Computed values

With HSE06+D3, we obtain for Br2 I1 Sc1 (space group C2/m) an avg. distance from I to its 2 NNs of 2.878 angstrom.